{"compound": "Ni5Al3", "space_group": "Pbam", "method": "BLYP", "DOS near E_F (about ±0.4 eV) [states/eV per atom]": 0.442}
{"compound": "Ga₃Ir₃TiHf₂Ca₃", "space_group": "Imm2, no. 44", "method": "DFT-r2SCAN", "calculated bandgap [eV]": 0.92}
{"compound": "PdPtTi", "space_group": "Pnma, no. 62", "system": "point defect Mg_Ti, 1 in 8", "method": "DFT-PBEsol", "lattice parameter a [Å]": 4.986, "b-axis lattice constant [Å]": 4.387, "c [Å]": 8.195, "average nearest-neighbor distance at the 12-coordinate dopant site [Å]": 2.791, "relative change in volume per atom [%]": 0.516}
{"compound": "ordered Si₀.₅Ge₀.₅", "space_group": "Cm, no. 8", "system": "point defect Mn_Si (next to 3 Ge and 1 Si), 1 in 18", "method": "DFT (LDA)", "calculated HOMO-LUMO gap [eV]": 0.000}
{"compound": "Sn₃HfO₈", "space_group": "P2, no. 3", "system": "point defect Cuᵢ×, 24-atom cell", "method": "DFT (LDA)", "calculated largest gap near E_F [eV]": 0.852, "calculated HOMO-LUMO gap [eV]": 0.000}
{"compound": "CrSb₃S₈", "space_group": "R3̄m, no. 166", "system": "free-standing 2D crystal, 2 layers", "method": "rVV10", "net magnetic moment μ [μB per atom]": 0.12}
{"compound": "Pd6NiAu2Sn6", "space_group": "P3m1", "system": "Ga substituting for Sn (site 4 of 6), 1 in 18", "method": "r2SCAN+SOC", "DOS near E_F (about ±0.4 eV) [states/eV per atom]": 0.383}
{"compound": "Sn₂CdPbS₄", "space_group": "Pm, no. 6", "method": "r2SCAN+rVV10", "volume per atom [Å3/atom]": 24.0}
{"compound": "Co3AgCu2", "space_group": "P3m1", "method": "optB88-vdW", "net magnetic moment μ [μB per atom]": 0.79}
{"compound": "layered perovskite potassium tetrafluoronickelate(II)", "method": "PBEsol+DMFT", "remark": "not the ground state", "calculated bandgap [eV]": 7.36}
{"compound": "Zr2PdH2", "space_group": "I4/mmm", "system": "(100) surface, 4.7 Å film", "method": "r2SCAN+D3(BJ)-ATM", "electron work function [eV]": 3.96}
{"compound": "Ni₃C (nickel carbide)", "space_group": "P6₃22, no. 182", "system": "point defect Pd_Ni, 1 in 18", "method": "r2SCAN-L", "DOS near E_F (about ±0.4 eV) [states/eV per atom]": 0.672}
{"compound": "GaZn₇Pd₄La", "space_group": "Cm, no. 8", "system": "far pair", "method": "DFT-PBEsol", "DOS near E_F (about ±0.4 eV) [states/eV per atom]": 0.459, "energy change ΔE on forming the pair from isolated defects [eV]": 0.035}
{"compound": "KAuCl4", "space_group": "P21/c", "system": "Ge substituting for Au (site 1 of 2), 1 in 4", "method": "rev-vdW-DF2+U+SOC", "total spin moment per cell [Bohr magnetons]": 0.984, "largest local magnetic moment (spin contribution) [Bohr magnetons]": 0.392, "maximum on-site orbital magnetic moment (absolute value) [Bohr magnetons]": 0.127}
{"compound": "kagome-staircase nickel orthovanadate", "system": "point defect Cu_Ni (site 2 of 2), 1 in 6", "method": "SOGGA11", "remark": "doubtful: it includes the strain energy of another functional's geometry", "substitutional energy [eV]": 0.80}
{"compound": "CsBC4N4", "space_group": "C2/c", "system": "Cd substituting for B, 1 in 4", "method": "DFT-PBEsol", "calculated largest gap near E_F [eV]": 4.818, "calculated HOMO-LUMO gap [eV]": 0.313}
{"compound": "Cs₂UBr₆ (cesium hexabromouranate(IV))", "space_group": "Fm3̄m, no. 225", "system": "(111) surface plane, 6.4 Å film", "method": "HISS", "remark": "doubtful", "calculated bandgap [eV]": 4.46}
{"compound": "Ga₂NiCo₂IrMn₂", "space_group": "P4̄m2, no. 115", "system": "point defect Cu_Co (site 1 of 2), 1 in 8", "method": "r2SCAN+rVV10", "DOS near E_F (about ±0.4 eV) [states/eV per atom]": 0.399, "degree of spin polarisation around E_F [%]": 22.94, "total spin moment per cell [Bohr magnetons]": 37.86, "largest local magnetic moment (spin contribution) [Bohr magnetons]": 3.489}
{"compound": "InHf₆N", "space_group": "R3̄, no. 148", "method": "DFT-r2SCAN", "calculated bandgap [eV]": 0.00}
{"compound": "HfMo2O8", "system": "neutral O vacancy (2-fold site) in a sheet, 33-atom cell", "method": "DFT-r2SCAN", "separation of the outermost nuclei along the surface normal [Å]": 6.873, "largest displacement magnitude among host-lattice atoms [Å]": 0.988}
{"compound": "Sn₆CuAu₇Pd₂", "space_group": "Pm, no. 6", "system": "point defect Ag_Au (site 5 of 7), 14.3% Ag", "method": "optB88-vdW", "remark": "doubtful: the cells may differ in a second way, such as a distortion that only some of them made, so their differences needn't come from the stated change", "DOS near E_F (about ±0.4 eV) [states/eV per atom]": 0.369}
{"compound": "Zr₃Fe₂Si₄", "space_group": "C2/m, no. 12", "system": "point defect Hf_Zr (13-fold site), 1 in 9", "method": "SOGGA", "substitutional energy [eV]": 0.06}
{"compound": "delafossite silver indium oxide", "system": "point defect Zr_In, 1 in 7", "method": "MACE-MPA-0+D3(BJ) (machine-learned potential)", "substitutional energy [eV]": -4.66}
{"compound": "AuPd", "system": "(100)-oriented film, about 9 Å thick ({0001} on the underlying hexagonal axes), with Hg for the outermost Au", "method": "TM", "remark": "doubtful: the cells may differ in a second way, such as a distortion that only some of them made, so their differences needn't come from the stated change", "electron work function [eV]": 4.71}
{"compound": "Sc3Ru2Al", "space_group": "P4/mmm", "system": "(101) surface, 6.1 Å film", "method": "HISS", "electron work function [eV]": 3.63}
{"compound": "Al₃IrTi₂", "space_group": "P6₃/mmc, no. 194", "system": "point defect Ir_Ti×, 36-atom cell", "method": "PBEsol+DMFT", "maximum long-time d-shell magnetic moment in the paramagnetic phase [Bohr magnetons]": 0.384, "largest instantaneous d-shell moment m_inst [Bohr magnetons]": 1.656}
{"compound": "ZnCd₃S₃Te", "space_group": "Cm, no. 8", "method": "DFT-HSE06", "volume per atom [Å3/atom]": 26.3}
{"compound": "Sr3CaF8", "space_group": "I4/mmm", "system": "Bi substituting for Ca, 1 in 4", "method": "DFT-HSE06", "remark": "doubtful: the run may have ended in a false, metastable or unconverged electronic or spin state", "calculated largest gap near E_F [eV]": 6.393, "calculated HOMO-LUMO gap [eV]": 0.000}
{"compound": "BiGaZn", "space_group": "F4̄3m, no. 216", "system": "(110) surface plane, 4.6 Å film", "method": "rev-vdW-DF2", "remark": "doubtful: it includes the strain energy of another functional's geometry", "surface formation energy [J/m^2]": 0.49}
{"compound": "Al₄Ga₄AsSb₇", "space_group": "Cm, no. 8", "system": "point defect Ge_Al (site 4 of 4), 1 in 12", "method": "PET-OMat-S (machine-learned potential)", "substitutional energy [eV]": 0.87}
{"compound": "CoAl7", "space_group": "P2/m", "method": "DFT-r2SCAN", "DOS near E_F (about ±0.4 eV) [states/eV per atom]": 0.433}
{"compound": "BiMoTi₂", "space_group": "P4/mmm, no. 123", "method": "optB88-vdW", "DOS near E_F (about ±0.4 eV) [states/eV per atom]": 0.775}